tetragonal Sr$_{3}$In$_{2}$O$_{6}$ [I4/mmm] was studied in r2SCAN + SOC, where its Seebeck coefficient S (undoped, DOS scattering, 900 K) equals -774 μV K⁻¹.